First-principles data

revPBE gives the (112̄0) facet of ScInAlN₃ (space group No. 156) (slab thickness = 7.8 Å) (remark: doubtful: it includes the strain energy of another functional's geometry) a surface energy σ of 1.95 J/m^2.
PBE+D3(BJ) predicts that the (010) facet of InTe (space group No. 12) (slab thickness = 4.5 Å) (remark: doubtful: it includes the strain energy of another functional's geometry) has a surface energy σ of 0.26 J/m^2.
DFT (LDA) gives the (112̄0) facet of GaAl₃P₃As (space group No. 160) (slab thickness = 5.8 Å) a surface energy σ of 1.06 J/m^2.
WC predicts that the (112̄0) facet of GaAlN₂ (space group No. 160) (slab thickness = 6.3 Å) (remark: doubtful: it includes the strain energy of another functional's geometry) has a surface energy σ of 2.17 J/m^2.
MACE-MPA-0 (machine-learned potential) gives the (112̄0) facet of CoAg (space group No. 166) (slab thickness = 6.8 Å) a surface energy σ of 0.98 J/m^2.
DFT-PBE predicts that the (100) facet of Ti₂CoNiSi₂ (space group No. 31) (slab thickness = 3.7 Å) has a surface energy σ of 2.25 J/m^2.
DFT (LDA) predicts that the (11-20) surface of Y2OTe2 (space group P-6m2) (8.0 Å film) (remark: doubtful: it includes the strain energy of another functional's geometry) has a surface energy σ of 0.39 J/m^2.
PET-OMAD-S+D3(BJ) (machine-learned potential) predicts that the (010) surface of Rb2Pd3Se4 (space group Fddd) (5.5 Å film) has a surface energy σ of 0.99 J/m^2.
PET-OMat-S (machine-learned potential) gives the (110) facet of MnNiZn₂ (space group No. 123) (slab thickness = 5.6 Å) a surface energy σ of 1.51 J/m^2.
DFT-r2SCAN gives the (100) facet of Nb₃V (space group No. 51) (slab thickness = 8.0 Å) (remark: doubtful: it includes the strain energy of another functional's geometry) a surface energy σ of 2.39 J/m^2.
DFT-PBE gives the (001) facet of Al₂Ge₂O₇ (space group No. 15) (slab thickness = 4.6 Å) (remark: doubtful: it includes the strain energy of another functional's geometry) a surface energy σ of 1.34 J/m^2.
DFT-PBEsol gives the (100) facet of Cu₂GeTe₃ (space group No. 44) (slab thickness = 6.4 Å) a surface energy σ of 0.39 J/m^2.
DFT (LDA) gives the (010) surface of ZrP2 (space group Pnma) (5.2 Å film) (remark: doubtful: it includes the strain energy of another functional's geometry) a surface energy σ of 1.56 J/m^2.
PET-OMAD-S (machine-learned potential) predicts that the (112̄0) facet of In₂NP (space group No. 156) (slab thickness = 7.8 Å) has a surface energy σ of 0.49 J/m^2.
r2SCAN+rVV10 predicts that the (001) facet of alpha-Sr₂VO₄ (space group No. 139) (slab thickness = 6.3 Å) (remark: doubtful: it includes the strain energy of another functional's geometry) has a surface energy σ of 0.88 J/m^2.
PET-OMat-S (machine-learned potential) predicts that the (001) facet of Zr₂TaC₃ (space group No. 139) (slab thickness = 13.8 Å) has a surface energy σ of 1.37 J/m^2.
DFT (LDA) predicts that the (111) facet of CaF2-type AuIn₂ (slab thickness = 7.7 Å) (remark: doubtful: it includes the strain energy of another functional's geometry) has a surface energy σ of 0.75 J/m^2.
DFT-PBEsol gives the (10-10) surface of NiCoS2 (space group P-3m1) (5.8 Å film) a surface energy σ of 0.56 J/m^2.
MACE-MPA-0+D3(BJ) (machine-learned potential) predicts that the (110) facet of In₂Si₂O₇ (space group No. 12) (slab thickness = 15.6 Å) has a surface energy σ of 1.05 J/m^2.
In the lab, In (I4/mmm) shows a mean surface energy of 0.6 J/m². DFT-PBEsol gives the (001) facet of face-centered tetragonal In (slab thickness = 13.5 Å) a surface energy σ of 0.47 J/m^2.
PET-OMAD-S+D3(BJ) (machine-learned potential) gives the (100) surface of Sr2MgB2S6 (space group C2/m) (4.8 Å film) a surface energy σ of 0.77 J/m^2.
optB88-vdW predicts that the (110) surface of Al2MnCu (space group P4/mmm) (4.0 Å film) (remark: doubtful: it includes the strain energy of another functional's geometry) has a surface energy σ of 1.67 J/m^2.
DFT (LDA) predicts that the (001) facet of rock-salt TiN (space group No. 225) (slab thickness = 8.5 Å) (remark: doubtful: it includes the strain energy of another functional's geometry) has a surface energy σ of 1.82 J/m^2.
DFT-PBE gives the (112̄0) facet of WC-type NbN (slab thickness = 5.9 Å) a surface energy σ of 2.80 J/m^2.
PET-OMAD-S (machine-learned potential) predicts that the (010) facet of HfZrS₄ (space group No. 11) (slab thickness = 7.5 Å) has a surface energy σ of 0.87 J/m^2.
DFT-PBE predicts that the (112̄0) facet of Hf₂N₂S (space group No. 194) (slab thickness = 5.4 Å) has a surface energy σ of 1.33 J/m^2.
DFT-PBEsol gives the (100) facet of RuRh (space group No. 5) (slab thickness = 9.1 Å) a surface energy σ of 3.19 J/m^2.
DFT-PBE gives the (110) surface of TiWNi2 (space group P4/mmm) (3.7 Å film) (remark: doubtful: it includes the strain energy of another functional's geometry) a surface energy σ of 2.38 J/m^2.
DFT-PBEsol predicts that the (100) facet of HfTiO₄ (space group No. 12) (slab thickness = 10.0 Å) has a surface energy σ of 1.27 J/m^2.
PET-OMat-S+D3(BJ) (machine-learned potential) gives the (100) facet of rutile SnO₂ (slab thickness = 4.8 Å) a surface energy σ of 1.39 J/m^2.
DFT-PBEsol predicts that the (010) facet of CuAl₃ (space group No. 12) (slab thickness = 7.0 Å) has a surface energy σ of 1.15 J/m^2.
Measurements on Fe (bcc, Im-3m) find a mean surface energy of 2.1 J/m². DFT-PBEsol predicts that the (110) surface of bcc Fe (space group Im-3m) (4.0 Å film) (remark: doubtful: it includes the strain energy of another functional's geometry) has a surface energy σ of 2.84 J/m^2.